Computed values

Compound & System & Functional & Remark & Result \\
\hline
TiF$_3$* dissociation into TiF$_2$* and F* on the Si-terminated C49-TiSi$_2$(021) surface (a < c < b) & - & harmonic transition-state theory on RPBE//rev-vdW-DF2 & the surface itself rearranges & log10 of the forward rate constant in s⁻¹ (200 °C) 6.6; log10 of the forward rate constant in s⁻¹ (300 °C) 7.7; log10 of the forward rate constant in s⁻¹ (400 °C) 8.5; log10 of the backward rate constant in s⁻¹ (300 °C, per site at unit coverages) 8.4 \\
the reaction cyclo[CH2CHCHCHCHCH]* → C6H6* + H* on Mo(111) & - & harmonic transition-state theory on RPBE//rev-vdW-DF2 & - & log10 of the forward rate constant in s⁻¹ (200 °C) 10.8; log10 of the forward rate constant in s⁻¹ (300 °C) 11.2; log10 of the forward rate constant in s⁻¹ (400 °C) 11.5; log10 of the backward rate constant in s⁻¹ (300 °C, per site at unit coverages) 5.2 \\
the reaction Me-amd* + HI* → HMe-amd* + I* on Ni(111) & HMe-amd: N,N'-dimethylacetamidine, Me-amd: N,N'-dimethylacetamidinate & harmonic transition-state theory on rev-vdW-DF2 & this method missed its lab check on barriers & log10 of the forward rate constant in s⁻¹ (200 °C, per site at unit coverages) 11.4; log10 of the forward rate constant in s⁻¹ (300 °C, per site at unit coverages) 11.6; log10 of the forward rate constant in s⁻¹ (400 °C, per site at unit coverages) 11.8; log10 of the backward rate constant in s⁻¹ (300 °C, per site at unit coverages) -0.1 \\
the reaction CHNH* → HCN* + H* on Ru(0001) & - & harmonic transition-state theory on rev-vdW-DF2 & this method missed its lab check on barriers & log10 of the forward rate constant in s⁻¹ (200 °C) 1.8; log10 of the forward rate constant in s⁻¹ (300 °C) 3.9; log10 of the forward rate constant in s⁻¹ (400 °C) 5.3; log10 of the backward rate constant in s⁻¹ (300 °C, per site at unit coverages) 1.8 \\
the reaction Al(N(CH3)2)2* + TiCl4* → Al(N(CH3)2)2Cl* + TiCl3* on Al-terminated Al3Ti(110) & - & harmonic transition-state theory on RPBE//rev-vdW-DF2 & - & log10 of the forward rate constant in s⁻¹ (200 °C, per site at unit coverages) 2.9; log10 of the forward rate constant in s⁻¹ (300 °C, per site at unit coverages) 4.6; log10 of the forward rate constant in s⁻¹ (400 °C, per site at unit coverages) 5.8; log10 of the backward rate constant in s⁻¹ (300 °C, per site at unit coverages) 5.4 \\
CHOH_ads → COH_ads + H_ads on silicon-terminated tetragonal WSi$_2$(112) & - & harmonic transition-state theory on rev-vdW-DF2 & this method missed its lab check on barriers; the surface itself rearranges & log10 of the forward rate constant in s⁻¹ (200 °C) 2.7; log10 of the forward rate constant in s⁻¹ (300 °C) 4.6; log10 of the forward rate constant in s⁻¹ (400 °C) 5.9 \\
elementary step AlI$_3$* → AlI$_2$* + I* at the Al/Co-terminated (110) surface of CoAl & - & harmonic transition-state theory on r2SCAN+rVV10//rev-vdW-DF2 & the same calculation in rev-vdW-DF2 missed its lab check on barriers; an adsorbate has partly split; it probably has a faster way to split; the slab's lower magnetic state isn't used & log10 of the forward rate constant in s⁻¹ (200 °C) 10.4; log10 of the forward rate constant in s⁻¹ (300 °C) 10.7; log10 of the forward rate constant in s⁻¹ (400 °C) 11.0 \\
surface decomposition of MoCl$_5$* to MoCl$_4$* + Cl* on the Si termination of Mo$_3$Si(110) & - & harmonic transition-state theory on rev-vdW-DF2 & this method missed its lab check on barriers; the saddle has no imaginary mode on a rigid slab; it probably has a faster way to split & log10 of the forward rate constant in s⁻¹ (200 °C) 10.9; log10 of the forward rate constant in s⁻¹ (300 °C) 11.2; log10 of the forward rate constant in s⁻¹ (400 °C) 11.5; log10 of the backward rate constant in s⁻¹ (300 °C, per site at unit coverages) 7.1; log10 of the reaction probability per collision from the gas (300 °C) 0.0 \\